Simulation summary

Task: estimate the r2SCAN+U result for CaZnMn3Si5O15 (P-1).
Answer: E$_{form}$ -2.82 eV atom⁻¹

Task: estimate the r2SCAN+rVV10 result for CsDyCdSe3 (Cmcm).
Answer: mean Cs Bader volume 37.9 Å³, mean Dy Bader volume 16.6 Å³, mean Cd Bader volume 19.8 Å³ and mean Se Bader volume 37.1 Å³

Q: What does r2SCAN+U give for Co1 Cu2 O7 Ra2 Y1 (Pmmm, no. 47)?
A: The shortest Co–O distance is 1.79 Å, the shortest Cu–O distance is 1.95 Å, the shortest Y–O distance is 2.40 Å and the shortest Ra–O distance is 2.79 Å.

Q: What does r2SCAN+U give for KNi$_{2}$(SeO$_{4}$)$_{2}$(OH)·H$_{2}$O (Cm, no. 8)?
A: The net magnetic moment μ is 0.00 μ_B/atom.

Task: estimate the r2SCAN result for NaGdTi2O6 (Pmn21).
Answer: m$_{e}$* 1.20 m0

Task: estimate the r2SCAN result for CaGaSbO5 (C2/c).
Answer: ⟨q$_{Bader}$⟩(Ca) 1.65 e, ⟨q$_{Bader}$⟩(Ga) 1.95 e, ⟨q$_{Bader}$⟩(Sb) 3.13 e and ⟨q$_{Bader}$⟩(O) -1.34 e

Task: estimate the r2SCAN result for Au8 Nb1 (I4/mmm, no. 139).
Answer: niobium 4d occupation number per atom 4.3, occupied Nb 4d band center relative to the Fermi level -2.82 eV, gold 5d occupation number per atom 9.7 and occupied Au 5d band center relative to the Fermi level -4.51 eV

Task: estimate the r2SCAN result for La3 Pd1 Rh2 Sn3 (P$\bar{6}$2m, no. 189).
Answer: palladium 4d occupation number per atom 9.2, occupied Pd 4d band center relative to the Fermi level -3.45 eV, tin 5s occupation number per atom 1.3, occupied Sn 5s band center relative to the Fermi level -7.46 eV, tin 5p occupation number per atom 2.7 and occupied Sn 5p band center relative to the Fermi level -2.53 eV

Q: What does r2SCAN give for Ag1 C1 Zr3 (Cmcm, no. 63)?
A: The optical absorption per unit volume of a small spherical particle in water between 400 and 700 nm is 19 μm²/μm³ and the optical absorption per unit volume of a small spherical particle in water between 700 and 1350 nm is 5.4 μm²/μm³.

Q: What does r2SCAN give for Mn1 Mo1 Nb1 Ti1 (F$\bar{4}$3m, no. 216)?
A: The partial DOS of Ti 3d states at E$_{F}$ per eV and Ti atom is 0.99, the partial DOS of Nb 4d states at E$_{F}$ per eV and Nb atom is 0.76, the partial DOS of Mo 4d states at E$_{F}$ per eV and Mo atom is 0.49 and the partial DOS of Mn 3d states at E$_{F}$ per eV and Mn atom is 1.39.

Task: estimate the r2SCAN result for BaPt2BiAs (P21/m).
Answer: colour parameter L* 71, CIELAB red-green coordinate a* 4, CIELAB b* 4 and chroma (C*$_{ab}$) 6

Q: What does r2SCAN give for ordered ScSb$_{0.5}$P$_{0.5}$ (R$\bar{3}$m, no. 166)?
A: The scandium 3d occupation number per atom is 1.8, the occupied Sc 3d band center relative to the Fermi level is -2.45 eV, the antimony 5s occupation number per atom is 1.6, the occupied Sb 5s band center relative to the Fermi level is -9.23 eV, the antimony 5p occupation number per atom is 3.9 and the occupied Sb 5p band center relative to the Fermi level is -2.36 eV.